Simulation summary

## 5-layer stack of BN in Ab Ca Ab Ba Ac stacking, site letters run upward through the stack, cations lowercase and anions uppercase
HSE06 on r2SCAN+rVV10 geometries results
remark: not checked against measurements
average electrostatic potential at the atoms of layer 2 relative to those of layer 1 (layers numbered from the bottom): -88.0 mV
average electrostatic potential at the atoms of layer 3 relative to those of layer 2 (layers numbered from the bottom): 114.0 mV
average electrostatic potential at the atoms of layer 4 relative to those of layer 3 (layers numbered from the bottom): 3.8 mV
average electrostatic potential at the atoms of layer 5 relative to those of layer 4 (layers numbered from the bottom): 89.0 mV

## Ge(100)-(2×1) surface made up of H–Ge–Ge–OH dimers with all OH groups on one side of the row, band of the bend of OH bonded to Ge (the higher in wavenumber of 2 such; 2 modes per cell) at the reacting site after the step O-H* + SiMe3(NMe2) → O-SiMe3* + HNMe2, in-plane cell area of 1.3 nm²
PBEsol results
remark: not checked against measurements; the product may have lower forms; rough, from few k-points
IR intensity per cell summed over both in-plane directions: 500 km/mol

## reaction Mo(cyclo[CCHCHCHCHCH])* → Mo* + cyclo[CCHCHCHCHCH]* on Si-terminated hexagonal MoSi2(10-11)
RPBE//rev-vdW-DF2 results
remark: the saddle has no imaginary mode on a rigid slab
activation energy from the adsorbed reactant: 1.36 eV

## Hf-doped stepped Rh(211) (one dopant atom on the Rh site 4.5 Å below the surface)
rev-vdW-DF2 results
signed vertical distance of Hf above the clean slab's top atoms: -4.52 Å
Hf displacement from the ideal lattice site: 0.03 Å
Hf–Rh NN distance: 2.71 Å
partial charge on Hf from Bader analysis: 1.56 e
greatest distance moved by a host atom: 0.08 Å

## one He atom on free-standing graphene with a divacancy
transition-state theory on rev-vdW-DF2 on r2SCAN+rVV10 geometries results
remark: not checked against measurements; rough, by a factor of ten or more; no tunnelling
log10(rate/s⁻¹) for single-pore barrier crossing from the gas (p = 1 bar, T = 25 °C): -46.4
log10(rate/s⁻¹) for single-pore barrier crossing from the gas (p = 1 bar, T = 400 °C): -16.9

## amorphous InGaZnO4 of low density (5.53 g/cm³), O atom (neighbours Ga at 1.83 Å (which has 4 O), Zn at 1.90 Å (4 O), Zn at 1.92 Å (5 O); 2.51 Å from the defect) at interstitial H (charge 0; as H on metal; nearest metals Zn at 1.8 Å, Zn at 1.8 Å, Zn at 2.5 Å, Zn at 2.6 Å and Ga at 2.8 Å)
r2SCAN results
remark: a learned potential made the glass; the structure isn't a minimum in HSE06; this form is never the stable one in HSE06
¹⁷O isotropic hyperfine coupling constant: -15.4 MHz
smallest-magnitude principal component of the oxygen-17 hyperfine interaction: -2.9 MHz
intermediate-magnitude ¹⁷O A-tensor principal component: -3.2 MHz
oxygen-17 principal hyperfine parameter A of largest magnitude: -40.1 MHz

## WCl4(OH2)⁻ formation by gas-phase elimination of atomic Cl from WCl5(OH2)⁻
ωB97M-V//ωB97X-D3(BJ) results
remark: not checked against measurements; far from the other functionals
dissociation energy at 0 K: 3.80 eV

## 3C-SiC (F-43m), Be on C's site, neutral, 2 unpaired electrons
r2SCAN results
Be displacement from the ideal lattice site: 0.04 Å

## reactant complex of the gas-phase abstraction Cu(iPr-amd) + H → Cu(CH3CH(CH2)NC(CH3)NCH(CH3)CH3) + H2, doublet; iPr-amd: N,N'-diisopropylacetamidinate
PBE0-D3(BJ)//ωB97X-D3(BJ) results
remark: not checked against measurements
enthalpy at 298 K with respect to the infinitely separated reactants: -191.8 kJ mol⁻¹

## Mo(110), with half a layer of O in threefold hollows (2×1), N atom (in C8H24N4Ta; bonded to 2 C and Ta; one of 3 alike) of reacted Ta(NMe2)5 (split into C8H24N4Ta (on Mo and O) and C2H6N (on Mo)), coverage 0.89 per nm²
r2SCAN on r2SCAN+rVV10 geometries results
remark: other products may be lower; the hole is probably overscreened in this small cell
final-state Bader charge of N, including the core-hole charge: -1.17 e
adsorbate's uptake of Bader electrons in response to core ionisation (overstates the charge transfer): 0.62

## asymmetric 48.2° grain boundary (5 -7 1)/(-1 -1 1) (Σ15) in CsCl-type RuAl
r2SCAN results
ΔV/A: 0.31 Å
shortest Al–Al interatomic distance: 2.57 Å
minimum Al-Ru distance: 2.33 Å
shortest Ru–Ru interatomic distance: 2.36 Å

## amorphous hydrogenated silicon-rich nitride (SiN:H) with 13 atomic percent hydrogen (simulation cell Si52N56H16), reaction Si-Si + HF → Si-F + H-Si of one molecule with one Si-Si bond, at a representative 2.41 Å Si–Si bond, attacked Si coordinated by 1 H, 2 N and 1 Si, leaving Si by 3 N and 1 Si at 107°, 110° and 111° to the bond
r2SCAN+rVV10 results
remark: the glass is a bond-switching model
ZPE correction to the energy of the reactant complex (relative to the isolated molecule and pristine glass): 0.05 eV
ZPE correction to the reaction energy (from the gas-phase molecule and pristine glass): 0.08 eV

## H-free amorphous silicon oxycarbide with 9 at.% C (Si42C10O64 model), one triplet O2 molecule, diffusion bottleneck in a single cell, Si9O9 ring, centred 2.45 Å from the closest atom of the pristine glass, closest O···O contact 2.53 Å
transition-state theory on r2SCAN+rVV10 results
remark: not checked against measurements; the glass is a bond-switching model; the search can miss sites where the gas takes an electron or reacts; uncertain by an order of magnitude or more; a real film may be far more permeable
cell-specific log10 permeability (mol/(m s Pa), dilute gas, T = 25 °C): -17.4
cell-specific log10 permeability (mol/(m s Pa), dilute gas, T = 200 °C): -16.5
cell-specific log10 permeability (mol/(m s Pa), dilute gas, T = 400 °C): -16.0
cell-specific log10 permeability (mol/(m s Pa), dilute gas, T = 900 °C): -15.4

## OH-terminated amorphous HfO2 (6.7 OH nm⁻²), reaction O-[C3H9Si]* + Hf(NMe2)4 → O-Hf(NMe2)3* + [C3H9Si]NMe2 (Hf(NMe2)4 = tetrakis(dimethylamido)hafnium) at a full inhibitor layer of methoxytrimethylsilane (bound by SiMe3(OMe) + H* → SiC3H9* + CH4O; 2.5 per nm²), A = 1.19 nm² per cell
r2SCAN+rVV10 results
remark: not checked against measurements; one patch of a glass that a learned potential made; other bonds change too
energy change of reaction from isolated reactants to adsorbed products: -0.34 eV
ΔE_rxn (separated reactants → separated products): -0.22 eV

## 5-fold site of α-AlF3(01-12), reaction Al(SCH3)2* + F* → Al vacancy + AlF(SCH3)2(g) at a top Al atom (originally bonded to 5 F), surface area of 1.92 nm² per cell
HSE06-D3(BJ)//r2SCAN+rVV10 results
remark: not checked against measurements; a state may be metastable
etch product desorption energy: 4.97 eV

## Ga- and F-doped o-ZrO2 (Pca2₁), Ga on 3.12% of cation sites and F on 1.56% of anion sites, zero external stress, one Zr31GaO63F SQS supercell, one domain, index 1 for the long axis and 3 for the polar axis, pointing along P relative to fluorite
LDA results
remark: not checked against measurements
elastic constant C11: 383 GPa
elastic constant C22: 386 GPa
elastic constant C33: 377 GPa
elastic constant C23: 131 GPa
elastic constant C13: 122 GPa
elastic constant C12: 155 GPa